the reaction MoO(Cp)* → Mo(Cp)* + O* on Mo(111) was studied in r2SCAN+rVV10//rev-vdW-DF2 (remark: this method puts whole depositions too far uphill), where its ΔE<sub>rxn</sub> (species adsorbed separately) equals -0.31 eV.
Within rev-vdW-DF2//r2SCAN+rVV10, the reaction MoO2Br2 → MoO2Br* + Br* at a full inhibitor layer of acetylacetone (enol) (bound by Hacac → C5H7O2* + ½ H2; 3.4 per nm²), less one molecule per cell, on bare TiN(100) (1.78 nm² cell) (remark: not checked against measurements) is found to have a reaction energy with the products still adsorbed, referenced to the separated reactants of -3.92 eV.
The reaction SiH3Me → SiH2Me* + H* (SiH3Me = methylsilane) on bare Si<sub>0.5</sub>Ge<sub>0.5</sub>(100) slab whose surface dimers are buckled with p(2×2) periodicity (surface cell area 1.22 nm²) was studied in optB88-vdW//r2SCAN+rVV10 (remark: not checked against measurements; one random arrangement of the alloy), where its reaction energy with the products still adsorbed, referenced to the separated reactants equals -1.67 eV.
Within optB88-vdW//r2SCAN+rVV10, the reaction [C6H13S]* + Ru(tmm)(CO)3 → [C6H13S]Ru(tmm)(CO)2* + CO (Ru(tmm)(CO)3 = tricarbonyl(trimethylenemethane)ruthenium) at a full inhibitor layer of hexanethiol (bound by HexSH → C6H13S* + ½ H2; 5.7 per nm²) on pristine Ru(0001) (surface cell area 1.57 nm²) (remark: not checked against measurements; a spectator ligand has slipped on or left its metal) is found to have a reaction energy with the products still adsorbed, referenced to the separated reactants of 1.12 eV and a reaction energy including product desorption, relative to the separated reactants of 2.33 eV.